ThReO4(PO4) (I-4m2, tetragonal) was studied in r²SCAN, where its shear modulus equals 18 GPa and its Young's modulus equals 50 GPa. Within r2SCAN+rVV10, lead bismuth oxyiodide (PbBiO2I) (P4/mmm, tetragonal) is found to have a shear modulus of 29 GPa and a Young's modulus of 74 GPa.